First-principles data

Q: What does a tunnelling model on HSE06 (unrelaxed) give for the gallium impurity occupying silicon site 1 in plane 5, surrounded by 4 Si, at an amorphous Ti0.50Si0.50 contact on silicon (sample 1)?
A: The log₁₀ of the contact resistance-area product in Ω·cm² is -9.23.